Mg2Cd3S5 (R-3m), (11-20) surface, 5.6 Å film by HISS → electron affinity 4.6 eV
LaRuPd2Al4 (R-3m, rhombohedral), neutral interstitial N atom, 32-atom host supercell, chemical potentials taken from the elemental phases by r²SCAN → formation energy -1.6 eV
TiMoS2SeTe (Pm) by rVV10 → density of states within about 0.4 eV of the Fermi level 0.615 states/eV per atom
Au4Cu3In (C2/m, monoclinic) by r²SCAN+SOC → density of states within about 0.4 eV of the Fermi level 0.284 states/eV per atom
Ti2TaCu6 (10-10) surface (P6/mmm, hexagonal), 12.6 Å thick layer by SG4 (remark: doubtful: it includes the strain energy of another functional's geometry) → surface energy 2.5 J/m2
AuO (I4_1/a, tetragonal), F at the O position, 1/16 substitution by r²SCAN+D3(BJ)-ATM → calculated gap between filled and empty levels 0.000 eV
Zr2AgIn (P4/mmm, tetragonal), Cd at the Ag position, 1/8 substitution by GGA-PBEsol → density of states within about 0.4 eV of the Fermi level 0.791 states/eV per atom
Ba3Y2O6 (101) surface (I4/mmm, tetragonal), 8.5 Å thick layer by MACE-MPA-0 (machine-learned potential) → surface energy 0.6 J/m2
Sn2PtS3Se3 (P3m1, trigonal), Ga at the Sn position (site 1 of 2), 12.5% Ga doping by BEEF-vdW (remark: doubtful: it relaxed to a cell whose proportions differ from the given one's by over 8%) → net spin moment of the cell 0.851 μB, largest spin moment on one atom 0.162 μB
MgPb4Se5 (110) surface (C2/m, monoclinic), 12.0 Å thick layer by WC (remark: doubtful: it includes the strain energy of another functional's geometry) → surface energy 0.5 J/m2
In2Ga2Se3Te (Pm, monoclinic), neutral Ga vacancy (site 4 of 4), calculated in a cell of 32 atoms by HSE06+D3(BJ) → calculated widest gap near the Fermi level 0.786 eV, calculated gap between filled and empty levels 0.000 eV
Ag3Sn (Pm-3m), Li substituting for Ag, 1 in 24 by r²SCAN+rVV10 (remark: doubtful) → density of states within about 0.4 eV of the Fermi level 0.272 states/eV per atom
Ba2Se3 (010) surface (Cmc2_1, orthorhombic), 13.2 Å thick layer by GGA-PBEsol → surface energy 0.4 J/m2
Sc5Ge3 (Fmmm, orthorhombic), Mn at the Sc position (14-fold site), 1/20 substitution by HSE → spin polarisation near the Fermi level 32.93 %, net spin moment of the cell 8.125 μB, largest spin moment on one atom 4.399 μB
NpOSe (100) surface (P4/nmm, tetragonal), 5.7 Å thick layer by SOGGA (remark: doubtful) → density of states within about 0.2 eV of the Fermi level 2.250 states/eV per atom, spin polarisation near the Fermi level 100 %
TiNbAu (P4/nmm, tetragonal), neutral antisite Au on the Ti sublattice, 24-atom host supercell, chemical potentials taken from the elemental phases by GGA-PBEsol → formation energy 0.9 eV
CaLa2Ag5Au (Amm2, orthorhombic) by HSE → formation energy -0.4 eV/atom
InP, (100) thin film, thickness t ≈ 14 Å by LDA → calculated band gap 0.9 eV
L12 FePt3 by r²SCAN-L (remark: not the ground state) → density of states within about 0.4 eV of the Fermi level 0.973 states/eV per atom, spin polarisation near the Fermi level -38.50 %, largest spin moment on one atom 3.271 μB; vs measured: ordered moment 3.3 μB (Cu3Au type, for Fe, atomically ordered, neutron diffraction)
La3ScSn12 (P4/mmm, tetragonal), neutral interstitial C atom, 32-atom host supercell, chemical potentials taken from the elemental phases by r²SCAN+SOC (remark: doubtful: it includes the strain energy of another functional's geometry) → formation energy 2.1 eV
Y3PtAl3Ge2 (P-62m), (10-10) surface, 6.0 Å film by r²SCAN+D3(BJ)+SOC → work function 3.2 eV
Rh3CuZn2 (Cmmm), (010) surface, 18.9 Å film by GGA-PBEsol → density of states within about 0.2 eV of the Fermi level 1.264 states/eV per atom
Ir3Zn2 (R-3m, rhombohedral), Hg at the Zn position, 1/14 substitution by r²SCAN → lattice constant a 2.751 Å, lattice constant c 32.23 Å, mean distance from the doped site to its 12 nearest neighbours 2.765 Å, change in volume per atom 1.292 %
ZrRhZnIn (110) surface (F-43m, cubic), 4.6 Å thick layer by HSE (remark: doubtful: it includes the strain energy of another functional's geometry) → surface energy 1.4 J/m2
Co6BSn2 (111) surface (Fm-3m, cubic), 4.3 Å thick layer by PBEsol+DMFT → largest lasting moment of a d shell in the paramagnet 0.862 μB, largest instantaneous moment of a d shell 1.588 μB, mass enhancement of the quasiparticles 2.743
NbRhCo4 (F-43m, cubic) by r²SCAN → density of states within about 0.4 eV of the Fermi level 1.025 states/eV per atom, spin polarisation near the Fermi level -60.48 %, largest spin moment on one atom 1.778 μB
TiPdTe4 (P-3m1), Sn substituting for Ti, 1 in 4 by r²SCAN+rVV10 → substitution energy 1.9 eV
TlAlMo2O8 (10-10) surface (P-3m1, trigonal), 4.8 Å thick layer by PET-MAD-S 1.6 (machine-learned potential) → surface energy 1.9 J/m2
Tl2MnSnCl6 (11-20) surface (R-3, rhombohedral), 3.7 Å thick layer by HSE12 (remark: not the ground state) → ionization energy 6.5 eV
NiSbAs (Pmn2_1, orthorhombic) by WC → density of states within about 0.2 eV of the Fermi level 0.419 states/eV per atom
Co2Pd2Ni3 (R3m, rhombohedral) by GGA-PBEsol → calculated band gap 0.0 eV
Ti2WNi (Cmmm, orthorhombic) by EAM (force field) → volume 16 Å³/atom